Relaxed structures from a DFT study of Sn on Pd's site at the 1/2⟨110⟩ edge dislocation in Pd (Fm-3m)

They can include metastable forms and reference structures, such as a clean host or a free molecule. Learned potentials proposed many of the starting structures, and made any amorphous part.

The defect in the dipole's cell (Pd743Sn), relaxed in PBEsol with the first 502 atoms held:
744
Lattice="42.7653 0 0 0.0709 26.8455 2.3746 0 0 9.4982" pbc="T T T"
Pd 19.952 1.072 0.744
Pd 17.099 1.223 0.717
Pd 42.672 1.163 0.729
Pd 2.759 1.301 0.702
Pd 5.615 1.403 0.681
Pd 8.49 1.445 0.675
Pd 11.375 1.429 0.677
Pd 14.242 1.353 0.69
Pd 28.56 7.422 0.691
Pd 31.296 7.415 0.692
Pd 34.032 7.45 0.688
Pd 25.825 7.469 0.686
Pd 36.768 7.527 0.678
Pd 23.094 7.56 0.677
Pd 17.703 7.836 0.699
Pd 2.09 7.926 0.721
Pd 25.638 0.809 0.789
Pd 22.799 0.926 0.769
Pd 15.075 7.994 0.783
Pd 4.701 8.055 0.832
Pd 12.482 8.064 0.921
Pd 9.889 8.043 1.013
Pd 7.291 8.064 0.969
Pd 1.243 3.424 1.444
Pd 15.761 3.484 1.424
Pd 4.111 3.552 1.403
Pd 7.01 3.616 1.367
Pd 9.948 3.619 1.358
Pd 12.875 3.589 1.381
Pd 29.904 2.946 1.537
Pd 27.099 2.981 1.532
Pd 32.707 2.965 1.535
Pd 35.514 3.035 1.523
Pd 24.288 3.066 1.517
Pd 38.33 3.146 1.502
Pd 21.464 3.19 1.493
Pd 18.623 3.336 1.463
Pd 41.16 3.28 1.475
Pd 27.237 9.691 1.487
Pd 24.538 9.759 1.493
Pd 21.853 9.876 1.502
Pd 19.187 10.027 1.525
Pd 40.721 9.968 1.505
Pd 0.616 10.122 1.538
Pd 16.535 10.191 1.566
Pd 3.267 10.27 1.586
Pd 5.924 10.349 1.65
Pd 13.882 10.313 1.624
Pd 22.004 16.691 1.582
Pd 19.348 16.853 1.617
Pd 16.674 16.993 1.633
Pd 3.171 17.056 1.639
Pd 5.872 17.128 1.643
Pd 11.281 17.143 1.644
Pd 13.982 17.092 1.639
Pd 8.577 17.154 1.645
Pd 11.226 10.348 1.686
Pd 8.577 10.352 1.699
Pd 8.475 5.786 1.98
Pd 11.438 5.781 2
Pd 14.426 5.729 2.107
Pd 5.493 5.775 2.059
Pd 39.642 5.413 2.242
Pd 20.17 5.457 2.229
Pd 42.453 5.544 2.21
Pd 17.334 5.599 2.187
Pd 2.546 5.68 2.16
Pd 25.754 5.236 2.28
Pd 28.529 5.183 2.29
Pd 31.3 5.176 2.292
Pd 34.073 5.216 2.284
Pd 22.97 5.331 2.259
Pd 36.852 5.298 2.267
Pd 23.247 12.076 2.317
Pd 20.579 12.222 2.337
Pd 4.317 26.004 2.342
Pd 12.827 26.043 2.337
Pd 7.152 26.075 2.332
Pd 9.99 26.089 2.332
Pd 17.918 12.384 2.362
Pd 1.894 12.47 2.375
Pd 15.253 12.525 2.39
Pd 4.564 12.58 2.404
Pd 7.238 12.622 2.434
Pd 9.909 12.623 2.443
Pd 12.581 12.602 2.422
Pd 20.831 19.043 2.447
Pd 4.473 19.346 2.444
Pd 15.414 19.299 2.449
Pd 7.209 19.397 2.438
Pd 9.945 19.406 2.438
Pd 12.681 19.374 2.441
Pd 24.215 25.512 2.43
Pd 21.361 25.654 2.402
Pd 18.509 25.806 2.376
Pd 1.48 25.888 2.362
Pd 15.665 25.943 2.352
Pd 18.136 19.185 2.457
Pd 9.933 1.444 3.05
Pd 21.734 7.62 3.048
Pd 38.132 7.58 3.047
Pd 40.849 7.706 3.042
Pd 21.376 0.997 3.132
Pd 18.526 1.148 3.105
Pd 41.248 1.09 3.115
Pd 1.333 1.235 3.09
Pd 15.671 1.293 3.078
Pd 4.186 1.359 3.065
Pd 7.05 1.432 3.051
Pd 12.811 1.399 3.056
Pd 27.192 7.44 3.064
Pd 29.928 7.414 3.066
Pd 32.664 7.428 3.065
Pd 24.458 7.51 3.056
Pd 35.4 7.484 3.058
Pd 0.767 7.849 3.065
Pd 19.036 7.759 3.056
Pd 16.382 7.917 3.107
Pd 3.401 8 3.143
Pd 21.947 14.417 3.14
Pd 27.057 0.769 3.169
Pd 24.219 0.863 3.154
Pd 13.777 8.047 3.224
Pd 19.286 14.579 3.166
Pd 16.62 14.729 3.186
Pd 3.207 14.797 3.197
Pd 13.942 14.833 3.203
Pd 5.89 14.87 3.212
Pd 8.575 14.893 3.223
Pd 11.259 14.882 3.219
Pd 3.027 21.535 3.233
Pd 16.91 21.475 3.249
Pd 5.805 21.612 3.218
Pd 8.577 21.646 3.212
Pd 11.348 21.633 3.215
Pd 14.124 21.575 3.226
Pd 5.997 8.076 3.279
Pd 22.554 21.204 3.323
Pd 19.713 21.346 3.279
Pd 8.589 8.047 3.383
Pd 11.187 8.053 3.356
Pd 8.476 3.621 3.733
Pd 11.417 3.611 3.74
Pd 17.194 3.412 3.819
Pd 42.581 3.352 3.835
Pd 2.674 3.493 3.799
Pd 14.322 3.546 3.776
Pd 5.555 3.595 3.758
Pd 31.305 2.949 3.912
Pd 25.695 3.018 3.901
Pd 28.502 2.957 3.91
Pd 34.11 2.994 3.905
Pd 22.878 3.124 3.88
Pd 36.921 3.086 3.888
Pd 39.743 3.211 3.863
Pd 20.046 3.261 3.853
Pd 25.887 9.719 3.865
Pd 23.193 9.812 3.871
Pd 20.518 9.949 3.886
Pd 42.053 10.044 3.894
Pd 17.86 10.109 3.918
Pd 1.941 10.2 3.935
Pd 4.595 10.321 3.991
Pd 12.553 10.34 4.032
Pd 15.209 10.262 3.968
Pd 20.678 16.774 3.976
Pd 18.014 16.927 4.001
Pd 15.33 17.049 4.011
Pd 4.52 17.098 4.015
Pd 7.224 17.146 4.019
Pd 12.632 17.124 4.016
Pd 9.929 17.153 4.02
Pd 21.264 23.466 4.046
Pd 18.42 23.614 4.015
Pd 1.553 23.69 3.998
Pd 15.594 23.741 3.99
Pd 4.367 23.796 3.978
Pd 12.782 23.831 3.973
Pd 7.174 23.86 3.968
Pd 9.977 23.872 3.967
Pd 9.901 10.349 4.076
Pd 7.252 10.355 4.055
Pd 6.989 5.788 4.382
Pd 9.954 5.783 4.352
Pd 12.933 5.767 4.423
Pd 4.006 5.738 4.491
Pd 15.892 5.67 4.529
Pd 24.363 5.279 4.645
Pd 21.572 5.391 4.62
Pd 38.245 5.352 4.63
Pd 18.758 5.527 4.585
Pd 41.043 5.477 4.601
Pd 1.108 5.613 4.563
Pd 27.142 5.204 4.661
Pd 29.914 5.174 4.666
Pd 32.686 5.19 4.664
Pd 35.461 5.252 4.652
Pd 24.585 12.019 4.683
Pd 21.912 12.145 4.7
Pd 19.249 12.303 4.723
Pd 0.562 12.397 4.736
Pd 42.824 25.82 4.747
Pd 17.086 25.878 4.738
Pd 2.899 25.951 4.726
Pd 5.735 26.046 4.71
Pd 14.246 25.999 4.718
Pd 8.571 26.089 4.706
Pd 11.409 26.073 4.708
Pd 3.228 12.533 4.763
Pd 16.587 12.46 4.75
Pd 5.901 12.609 4.794
Pd 8.574 12.625 4.817
Pd 11.244 12.617 4.81
Pd 13.917 12.572 4.78
Pd 22.162 18.965 4.8
Pd 19.489 19.117 4.83
Pd 16.778 19.246 4.829
Pd 3.105 19.305 4.824
Pd 14.048 19.342 4.819
Pd 5.841 19.377 4.815
Pd 8.577 19.406 4.812
Pd 11.313 19.395 4.813
Pd 22.787 25.58 4.791
Pd 19.934 25.73 4.764
Pd 5.615 1.403 5.43
Pd 8.49 1.445 5.424
Pd 11.375 1.429 5.426
Pd 14.242 1.353 5.44
Pd 28.56 7.422 5.44
Pd 31.296 7.415 5.441
Pd 34.032 7.45 5.437
Pd 25.825 7.469 5.435
Pd 36.768 7.527 5.427
Pd 23.094 7.56 5.426
Pd 39.493 7.641 5.417
Pd 20.381 7.686 5.423
Pd 17.703 7.836 5.448
Pd 42.196 7.776 5.423
Pd 25.638 0.809 5.538
Pd 22.799 0.926 5.518
Pd 19.952 1.072 5.493
Pd 17.099 1.223 5.466
Pd 42.672 1.163 5.478
Pd 2.759 1.301 5.452
Pd 2.09 7.926 5.47
Pd 15.075 7.994 5.532
Pd 23.279 14.343 5.501
Pd 20.617 14.498 5.528
Pd 4.701 8.055 5.581
Pd 1.869 14.739 5.564
Pd 17.954 14.658 5.551
Pd 4.548 14.841 5.579
Pd 15.282 14.788 5.569
Pd 7.233 14.886 5.593
Pd 9.917 14.891 5.597
Pd 12.601 14.864 5.586
Pd 18.308 21.413 5.638
Pd 15.515 21.529 5.611
Pd 4.417 21.579 5.599
Pd 7.191 21.635 5.588
Pd 9.963 21.645 5.587
Pd 12.735 21.609 5.594
Pd 7.291 8.064 5.718
Pd 12.482 8.064 5.67
Pd 21.126 21.276 5.673
Pd 9.889 8.043 5.763
Pd 7.01 3.616 6.116
Pd 9.948 3.619 6.107
Pd 12.875 3.589 6.13
Pd 21.464 3.19 6.242
Pd 18.623 3.336 6.212
Pd 41.16 3.28 6.225
Pd 1.243 3.424 6.193
Pd 15.761 3.484 6.173
Pd 4.111 3.552 6.153
Pd 27.237 9.691 6.236
Pd 24.538 9.759 6.242
Pd 29.904 2.946 6.286
Pd 27.099 2.981 6.281
Pd 32.707 2.965 6.284
Pd 35.514 3.035 6.272
Pd 24.288 3.066 6.266
Pd 38.33 3.146 6.251
Pd 21.853 9.876 6.251
Pd 19.187 10.027 6.274
Pd 40.721 9.968 6.254
Pd 0.616 10.122 6.287
Pd 16.535 10.191 6.316
Pd 3.267 10.27 6.336
Pd 22.004 16.691 6.331
Pd 5.771 23.834 6.346
Pd 8.575 23.873 6.341
Pd 11.379 23.858 6.343
Pd 5.924 10.349 6.399
Pd 11.226 10.348 6.435
Pd 13.882 10.313 6.373
Pd 8.577 10.352 6.448
Pd 19.348 16.853 6.366
Pd 16.674 16.993 6.382
Pd 3.171 17.056 6.388
Pd 5.872 17.128 6.392
Pd 11.281 17.143 6.393
Pd 13.982 17.092 6.388
Pd 8.577 17.154 6.395
Pd 22.693 23.391 6.439
Pd 19.839 23.541 6.404
Pd 2.961 23.748 6.362
Pd 17.005 23.681 6.376
Pd 14.187 23.792 6.355
Pd 8.475 5.786 6.729
Pd 11.438 5.781 6.749
Pd 5.493 5.775 6.808
Pd 17.334 5.599 6.937
Pd 2.546 5.68 6.909
Pd 14.426 5.729 6.856
Pd 25.754 5.236 7.029
Pd 28.529 5.183 7.039
Pd 31.3 5.176 7.041
Pd 34.073 5.216 7.034
Pd 22.97 5.331 7.008
Pd 36.852 5.298 7.016
Pd 39.642 5.413 6.991
Pd 20.17 5.457 6.978
Pd 42.453 5.544 6.959
Pd 23.247 12.076 7.066
Pd 20.579 12.222 7.086
Pd 17.918 12.384 7.111
Pd 1.894 12.47 7.124
Pd 15.253 12.525 7.139
Pd 18.509 25.806 7.125
Pd 1.48 25.888 7.111
Pd 15.665 25.943 7.102
Pd 4.317 26.004 7.091
Pd 12.827 26.043 7.086
Pd 7.152 26.075 7.082
Pd 9.99 26.089 7.081
Pd 4.564 12.58 7.153
Pd 7.238 12.622 7.183
Pd 9.909 12.623 7.192
Pd 12.581 12.602 7.171
Pd 20.831 19.043 7.196
Pd 18.136 19.185 7.206
Pd 4.473 19.346 7.193
Pd 15.414 19.299 7.198
Pd 7.209 19.397 7.187
Pd 9.945 19.406 7.187
Pd 12.681 19.374 7.19
Pd 24.215 25.512 7.179
Pd 21.361 25.654 7.152
Pd 1.333 1.235 7.839
Pd 15.671 1.293 7.827
Pd 4.186 1.359 7.814
Pd 7.05 1.432 7.799
Pd 9.933 1.444 7.799
Pd 12.811 1.399 7.805
Pd 27.192 7.44 7.813
Pd 29.928 7.414 7.815
Pd 32.664 7.428 7.814
Pd 24.458 7.51 7.805
Pd 35.4 7.484 7.807
Pd 21.734 7.62 7.797
Pd 38.132 7.58 7.796
Pd 40.849 7.706 7.791
Pd 0.767 7.849 7.814
Pd 19.036 7.759 7.804
Pd 27.057 0.769 7.918
Pd 24.219 0.863 7.903
Pd 21.376 0.997 7.88
Pd 18.526 1.148 7.854
Pd 41.248 1.09 7.864
Pd 16.382 7.917 7.856
Pd 3.401 8 7.892
Pd 21.947 14.417 7.889
Pd 19.286 14.579 7.915
Pd 16.62 14.729 7.935
Pd 3.207 14.797 7.946
Pd 13.777 8.047 7.973
Pd 5.997 8.076 8.028
Pd 13.942 14.833 7.953
Pd 5.89 14.87 7.961
Pd 8.575 14.893 7.972
Pd 11.259 14.883 7.968
Pd 19.713 21.346 8.029
Pd 3.027 21.535 7.982
Pd 16.91 21.475 7.998
Pd 5.805 21.612 7.967
Pd 8.577 21.646 7.961
Pd 11.348 21.633 7.964
Pd 14.124 21.575 7.975
Pd 8.589 8.047 8.132
Pd 11.187 8.053 8.105
Pd 22.554 21.204 8.073
Pd 2.674 3.493 8.548
Pd 14.322 3.546 8.525
Pd 5.555 3.595 8.507
Pd 8.476 3.621 8.482
Pd 11.417 3.611 8.489
Pd 22.878 3.124 8.629
Pd 36.921 3.086 8.637
Pd 39.743 3.211 8.612
Pd 20.046 3.261 8.602
Pd 17.194 3.412 8.568
Pd 42.581 3.352 8.584
Pd 25.887 9.719 8.614
Pd 23.193 9.812 8.62
Pd 20.518 9.949 8.635
Pd 42.053 10.044 8.642
Pd 31.305 2.949 8.66
Pd 25.695 3.018 8.65
Pd 28.502 2.957 8.659
Pd 34.11 2.994 8.654
Pd 17.86 10.109 8.667
Pd 1.941 10.2 8.684
Pd 4.595 10.321 8.74
Pd 15.209 10.262 8.717
Pd 20.678 16.774 8.725
Pd 18.014 16.927 8.75
Pd 1.553 23.69 8.748
Pd 15.594 23.741 8.739
Pd 4.367 23.796 8.727
Pd 12.782 23.831 8.722
Pd 7.174 23.86 8.717
Pd 9.977 23.872 8.716
Pd 9.901 10.349 8.825
Pd 12.553 10.34 8.781
Pd 7.252 10.355 8.804
Pd 15.33 17.049 8.76
Pd 4.52 17.098 8.764
Pd 7.224 17.146 8.768
Pd 12.632 17.124 8.765
Pd 9.929 17.153 8.769
Pd 21.264 23.466 8.795
Pd 18.42 23.614 8.764
Pd 6.989 5.788 9.131
Pd 9.954 5.783 9.101
Pd 4.006 5.738 9.24
Pd 12.933 5.767 9.172
Pd 18.758 5.527 9.334
Pd 1.108 5.613 9.312
Pd 15.892 5.67 9.278
Pd 27.142 5.204 9.41
Pd 29.914 5.174 9.415
Pd 32.686 5.19 9.413
Pd 24.363 5.279 9.394
Pd 35.461 5.252 9.401
Pd 21.572 5.391 9.368
Pd 38.245 5.352 9.379
Pd 41.043 5.477 9.35
Pd 24.585 12.02 9.431
Pd 21.912 12.145 9.449
Pd 19.249 12.303 9.472
Pd 0.562 12.397 9.485
Pd 3.228 12.533 9.512
Pd 16.587 12.46 9.499
Pd 5.901 12.609 9.543
Pd 13.917 12.572 9.529
Pd 22.162 18.965 9.549
Pd 22.787 25.58 9.54
Pd 19.934 25.73 9.513
Pd 42.824 25.82 9.496
Pd 17.086 25.878 9.487
Pd 2.899 25.951 9.474
Pd 5.735 26.046 9.459
Pd 14.246 25.999 9.467
Pd 8.571 26.089 9.455
Pd 11.409 26.073 9.457
Pd 8.574 12.625 9.566
Pd 11.244 12.617 9.559
Pd 19.489 19.117 9.579
Pd 16.778 19.246 9.578
Pd 3.105 19.305 9.573
Pd 14.048 19.342 9.568
Pd 5.841 19.377 9.564
Pd 8.577 19.406 9.561
Pd 11.313 19.395 9.562
Pd 39.493 7.641 10.166
Pd 20.381 7.686 10.172
Pd 42.196 7.776 10.172
Pd 23.279 14.343 10.25
Pd 20.617 14.498 10.277
Pd 1.869 14.739 10.313
Pd 17.954 14.658 10.3
Pd 4.548 14.841 10.328
Pd 15.282 14.788 10.318
Pd 7.233 14.886 10.342
Pd 9.917 14.891 10.346
Pd 12.601 14.864 10.335
Pd 4.417 21.579 10.348
Pd 7.191 21.635 10.337
Pd 9.963 21.645 10.336
Pd 12.735 21.609 10.343
Pd 21.126 21.276 10.422
Pd 18.308 21.413 10.386
Pd 15.515 21.529 10.36
Pd 2.961 23.748 11.111
Pd 17.005 23.681 11.125
Pd 5.771 23.834 11.095
Pd 14.187 23.792 11.104
Pd 8.575 23.873 11.09
Pd 11.379 23.858 11.092
Pd 22.693 23.391 11.188
Pd 19.839 23.541 11.153
Pd 28.473 0.745 0.797
Pd 31.313 0.737 0.795
Pd 34.15 0.785 0.79
Pd 36.986 0.886 0.774
Pd 39.827 1.019 0.752
Pd 29.941 9.665 1.485
Pd 32.645 9.677 1.488
Pd 35.349 9.729 1.49
Pd 38.044 9.828 1.493
Pd 24.654 16.542 1.531
Pd 27.309 16.475 1.468
Pd 32.609 16.458 1.456
Pd 35.28 16.495 1.519
Pd 37.933 16.634 1.574
Pd 40.587 16.792 1.611
Pd 0.488 16.938 1.63
Pd 28.661 18.767 2.143
Pd 31.271 18.78 2.12
Sn 33.875 18.766 2.224
Pd 28.608 11.934 2.285
Pd 31.292 11.926 2.285
Pd 25.925 11.977 2.3
Pd 33.978 11.954 2.297
Pd 36.661 12.03 2.31
Pd 39.334 12.164 2.324
Pd 41.997 12.319 2.347
Pd 26.072 18.765 2.268
Pd 36.475 18.839 2.369
Pd 23.475 18.883 2.389
Pd 39.123 18.985 2.437
Pd 32.836 25.399 2.449
Pd 35.701 25.478 2.432
Pd 38.556 25.604 2.41
Pd 41.402 25.747 2.384
Pd 41.804 19.13 2.459
Pd 1.746 19.254 2.454
Pd 27.073 25.414 2.451
Pd 29.948 25.385 2.454
Pd 38.406 0.95 3.139
Pd 27.286 14.213 3.08
Pd 29.957 14.195 3.063
Pd 32.627 14.197 3.078
Pd 35.305 14.241 3.108
Pd 24.613 14.281 3.112
Pd 37.974 14.361 3.131
Pd 29.893 0.733 3.171
Pd 32.732 0.753 3.167
Pd 35.568 0.829 3.157
Pd 40.637 14.516 3.156
Pd 0.535 14.669 3.179
Pd 37.349 21.161 3.341
Pd 40.2 21.291 3.29
Pd 0.241 21.424 3.259
Pd 25.469 21.08 3.411
Pd 28.454 21.04 3.513
Pd 31.397 21.052 3.533
Pd 34.39 21.059 3.454
Pd 28.636 16.47 3.817
Pd 31.283 16.467 3.815
Pd 28.589 9.674 3.86
Pd 31.293 9.667 3.86
Pd 33.998 9.697 3.864
Pd 36.698 9.774 3.866
Pd 39.385 9.896 3.871
Pd 25.981 16.497 3.875
Pd 33.944 16.464 3.873
Pd 23.328 16.61 3.933
Pd 36.609 16.554 3.926
Pd 39.26 16.713 3.968
Pd 41.918 16.868 3.998
Pd 1.828 17.002 4.01
Pd 41.491 23.557 4.025
Pd 27.01 23.225 4.13
Pd 32.874 23.22 4.132
Pd 24.126 23.321 4.087
Pd 35.786 23.288 4.089
Pd 38.648 23.415 4.057
Pd 29.932 23.212 4.15
Pd 29.969 18.778 4.488
Pd 32.575 18.761 4.543
Pd 27.373 18.756 4.57
Pd 29.951 11.929 4.657
Pd 32.635 11.935 4.665
Pd 27.267 11.951 4.666
Pd 35.32 11.983 4.679
Pd 37.998 12.093 4.69
Pd 40.666 12.241 4.709
Pd 24.782 18.81 4.71
Pd 35.189 18.763 4.702
Pd 37.798 18.908 4.778
Pd 40.454 19.061 4.828
Pd 0.386 19.196 4.834
Pd 28.507 25.39 4.83
Pd 31.393 25.385 4.826
Pd 34.273 25.429 4.816
Pd 25.642 25.456 4.818
Pd 37.132 25.54 4.798
Pd 39.981 25.675 4.772
Pd 28.622 14.201 5.443
Pd 31.293 14.196 5.442
Pd 28.474 0.744 5.546
Pd 31.314 0.735 5.544
Pd 34.15 0.784 5.538
Pd 36.986 0.885 5.523
Pd 39.827 1.019 5.502
Pd 25.949 14.238 5.471
Pd 33.967 14.207 5.473
Pd 36.64 14.293 5.496
Pd 39.305 14.438 5.518
Pd 41.967 14.595 5.543
Pd 41.606 21.36 5.649
Pd 1.636 21.483 5.62
Pd 23.999 21.134 5.734
Pd 38.782 21.222 5.685
Pd 26.963 21.047 5.844
Pd 35.891 21.096 5.757
Pd 29.928 21.039 5.903
Pd 32.892 21.043 5.875
Pd 29.941 9.666 6.233
Pd 32.645 9.676 6.236
Pd 35.349 9.728 6.239
Pd 38.044 9.83 6.241
Pd 27.31 16.475 6.217
Pd 29.961 16.471 6.181
Pd 32.614 16.467 6.21
Pd 24.654 16.543 6.281
Pd 35.277 16.5 6.273
Pd 37.931 16.634 6.322
Pd 40.584 16.793 6.36
Pd 0.486 16.939 6.38
Pd 37.215 23.344 6.447
Pd 40.071 23.485 6.415
Pd 0.141 23.626 6.386
Pd 28.469 23.209 6.519
Pd 31.408 23.207 6.515
Pd 34.336 23.237 6.482
Pd 25.565 23.262 6.484
Pd 28.667 18.768 6.89
Pd 31.265 18.772 6.872
Pd 28.608 11.934 7.034
Pd 31.292 11.927 7.034
Pd 33.978 11.95 7.049
Pd 25.925 11.977 7.048
Pd 33.873 18.75 6.977
Pd 26.078 18.764 7.015
Pd 36.661 12.032 7.06
Pd 39.334 12.164 7.072
Pd 41.997 12.319 7.096
Pd 36.485 18.831 7.109
Pd 23.477 18.883 7.138
Pd 41.403 25.747 7.134
Pd 39.115 18.987 7.188
Pd 41.795 19.131 7.209
Pd 1.744 19.254 7.204
Pd 27.073 25.414 7.201
Pd 29.952 25.379 7.202
Pd 32.837 25.398 7.193
Pd 35.702 25.476 7.181
Pd 38.555 25.603 7.159
Pd 27.285 14.212 7.829
Pd 29.956 14.193 7.812
Pd 32.628 14.196 7.828
Pd 29.894 0.732 7.919
Pd 32.732 0.753 7.917
Pd 35.567 0.829 7.906
Pd 38.405 0.949 7.887
Pd 35.305 14.244 7.859
Pd 24.613 14.281 7.861
Pd 37.975 14.36 7.881
Pd 40.636 14.517 7.905
Pd 0.534 14.67 7.928
Pd 40.198 21.292 8.04
Pd 0.24 21.424 8.008
Pd 37.347 21.154 8.086
Pd 25.471 21.078 8.161
Pd 34.399 21.06 8.178
Pd 28.454 21.038 8.262
Pd 31.403 21.04 8.265
Pd 28.588 9.672 8.608
Pd 31.293 9.665 8.608
Pd 33.998 9.697 8.613
Pd 36.698 9.772 8.614
Pd 39.386 9.894 8.619
Pd 25.982 16.496 8.624
Pd 28.637 16.47 8.567
Pd 31.284 16.463 8.56
Pd 33.943 16.472 8.607
Pd 23.328 16.61 8.682
Pd 36.605 16.56 8.673
Pd 39.255 16.714 8.718
Pd 41.915 16.868 8.746
Pd 1.827 17.002 8.759
Pd 24.126 23.32 8.836
Pd 35.776 23.286 8.839
Pd 38.643 23.413 8.804
Pd 41.49 23.557 8.774
Pd 27.013 23.224 8.879
Pd 29.94 23.207 8.896
Pd 32.877 23.216 8.875
Pd 29.963 18.776 9.243
Pd 27.37 18.755 9.321
Pd 32.563 18.757 9.26
Pd 27.266 11.949 9.415
Pd 29.948 11.921 9.405
Pd 32.634 11.932 9.414
Pd 35.321 11.984 9.428
Pd 38.001 12.087 9.438
Pd 35.171 18.78 9.416
Pd 40.667 12.24 9.457
Pd 24.781 18.809 9.458
Pd 37.788 18.909 9.535
Pd 37.128 25.536 9.544
Pd 39.979 25.674 9.521
Pd 40.449 19.061 9.579
Pd 0.384 19.195 9.582
Pd 28.511 25.389 9.577
Pd 31.397 25.382 9.574
Pd 34.27 25.429 9.565
Pd 25.642 25.455 9.567
Pd 25.949 14.238 10.22
Pd 28.62 14.198 10.191
Pd 31.287 14.184 10.188
Pd 33.966 14.212 10.216
Pd 36.645 14.287 10.242
Pd 39.307 14.436 10.267
Pd 41.967 14.595 10.292
Pd 38.779 21.223 10.436
Pd 41.606 21.359 10.397
Pd 1.635 21.483 10.368
Pd 23.999 21.133 10.483
Pd 35.899 21.115 10.492
Pd 26.964 21.047 10.595
Pd 32.874 21.05 10.606
Pd 29.929 21.042 10.651
Pd 29.961 16.468 10.93
Pd 0.141 23.626 11.134
Pd 34.329 23.238 11.237
Pd 25.565 23.262 11.232
Pd 37.217 23.35 11.198
Pd 40.07 23.485 11.163
Pd 28.47 23.211 11.267
Pd 31.404 23.215 11.272
